PBEsol+D3(BJ) predicts that the (0001) surface of hexagonal Mg3BN3 in P63/m (11.2 Å film) has a conduction band minimum below the vacuum level of 2.83 eV.

HSEsol gives an atomically thin sheet of monoclinic ordered Hf0.5Zr0.5S1.5Se0.5 in C2/m (2 layers) a conduction band minimum below the vacuum level of 5.15 eV.

HISS+SOC gives the (010) surface of orthorhombic Sr2PdO4 in Pbam (9.8 Å film) a conduction band minimum below the vacuum level of 2.44 eV.

PBEsol gives the (100) surface of ThTlTe2Br in P21/m (9.1 Å film) a conduction band minimum below the vacuum level of 4.50 eV.